{"compound": "Co4SiGe", "space_group": "P21/m", "system": "(010) surface, 7.4 Å film", "method": "LDA", "density of states N(E) averaged over approximately EF ± 0.2 eV [states/eV per atom]": 1.175, "near-EF spin polarization [%]": -44.94, "largest local magnetic moment (spin contribution) [μ_B]": 1.169}
{"compound": "AuZn", "space_group": "P63/mmc", "system": "(10-10) surface, 10.2 Å film", "method": "rev-vdW-DF2", "density of states N(E) averaged over approximately EF ± 0.2 eV [states/eV per atom]": 0.165}
{"compound": "Hf2Ta3C5", "space_group": "I4/mmm, no. 139", "method": "r2SCAN+rVV10", "density of states N(E) averaged over approximately EF ± 0.2 eV [states/eV per atom]": 0.265}
{"compound": "TlGaSeTe", "space_group": "P63mc, no. 186", "method": "PBE+D3(BJ)", "remark": "doubtful", "density of states N(E) averaged over approximately EF ± 0.2 eV [states/eV per atom]": 0.106}
{"compound": "Ti5VN6 (1 0 0) surface", "space_group": "C2/m, no. 12", "system": "18.8 Å film", "method": "r2SCAN+rVV10", "density of states N(E) averaged over approximately EF ± 0.2 eV [states/eV per atom]": 0.452}
{"compound": "CsCl-type SiRu", "space_group": "Pm-3m, no. 221", "method": "RPBE", "remark": "doubtful", "density of states N(E) averaged over approximately EF ± 0.2 eV [states/eV per atom]": 0.127}
{"compound": "HfTiSi4 (1 1 0) surface", "space_group": "F222, no. 22", "system": "4.3 Å film", "method": "GGA-PBE", "density of states N(E) averaged over approximately EF ± 0.2 eV [states/eV per atom]": 0.494}
{"compound": "Cu3Al2 (0 0 1) surface", "space_group": "C2/m, no. 12", "system": "12.7 Å film", "method": "GGA-PBE", "density of states N(E) averaged over approximately EF ± 0.2 eV [states/eV per atom]": 0.300}
{"compound": "NbW", "space_group": "P21/m", "system": "(001) surface, 21.2 Å film", "method": "LDA", "density of states N(E) averaged over approximately EF ± 0.2 eV [states/eV per atom]": 0.749}
{"compound": "NiCuAl (11-20) surface", "space_group": "P3m1, no. 156", "system": "4.0 Å film", "method": "GGA-PBEsol", "density of states N(E) averaged over approximately EF ± 0.2 eV [states/eV per atom]": 0.994}
{"compound": "TiMoN2", "space_group": "P-6m2", "system": "(11-20) surface, 8.6 Å film", "method": "GGA-PBE", "density of states N(E) averaged over approximately EF ± 0.2 eV [states/eV per atom]": 0.540}
{"compound": "ThCd2", "system": "(11-20) film, about 8 Å thick, with Zr for the outermost Th", "method": "GGA-PBEsol", "density of states N(E) averaged over approximately EF ± 0.2 eV [states/eV per atom]": 1.395}
{"compound": "PtCoO2 (11-20) surface", "space_group": "R-3m, no. 166", "system": "7.0 Å film", "method": "GGA-PBEsol", "density of states N(E) averaged over approximately EF ± 0.2 eV [states/eV per atom]": 0.551}
{"compound": "fcc In (1 1 1) surface", "system": "8.3 Å film", "method": "LDA", "remark": "doubtful", "density of states N(E) averaged over approximately EF ± 0.2 eV [states/eV per atom]": 0.616}
{"compound": "CaF2-type CoSi2 (1 1 1) surface", "system": "15.3 Å film", "method": "GGA-PBEsol", "density of states N(E) averaged over approximately EF ± 0.2 eV [states/eV per atom]": 0.470}
{"compound": "TaWC", "space_group": "P3m1, no. 156", "method": "r²SCAN", "density of states N(E) averaged over approximately EF ± 0.2 eV [states/eV per atom]": 0.318, "average Fermi velocity [10⁵ m/s]": 6.974}